First-principles data

Crystal & Case & Theory & Remark & Average Bader charge, before surface modification, on surface Ge atoms that receive 1 added F [e] & Mean net atomic charge (Bader) after modification, surface Ge with 1 added F neighbours [e] & Average backbond length to O before the modification for surface Ge bound to 1 of the added F (intact backbonds only) [Å] & Mean bond distance from surface Ge carrying 1 added F to its back-bonded O neighbors, intact bonds, after modification [Å] \\
\hline
fluorinated rutile GeO2(110), with 5.6 terminal F and 5.6 bridging F per nm², after adsorbing 7.5 HF per nm² & 1.07 nm² cell & r2SCAN+rVV10 & a rebuilt layer, which a real surface needn't reach; sensitive to the slab's thickness & 2.64 & 2.66 & 1.922 & 1.853 \\